Ti6ReMoNi4 (space group I4/mmm) was studied in optB88-vdW, where its volume equals 14 Å³/atom.
Within HSE06+D3(BJ), TaMo3S4Se2Te2 (space group P3m1) is found to have a volume of 19 Å³/atom.
NaLiCl2 (space group Amm2) was studied in DFT-PBEsol, where its volume equals 23 Å³/atom.
Within DFT-PBEsol, BaSrO4 (space group Cmmm) is found to have a volume of 15 Å³/atom.